Calculated properties

amorphous InGaZnO4 (cooled at 270 K/ps), O atom (bonded to 2 In and 2 Zn; 3.35 Å from the defect) at an O vacancy (charge +2; the missing O was bonded to 1 Ga and 2 Zn; nearest metals Zn at 2.2 Å, Zn at 2.4 Å, Ga at 2.5 Å, Ga at 2.7 Å and Ga at 2.7 Å) by LAK on r2SCAN geometries (remark: such values missed their lab check; a learned potential made the glass; includes a lasting rearrangement of the glass; the sign means little, as η is near 1) → quadrupole coupling C_Q of ¹⁷O 2.93 MHz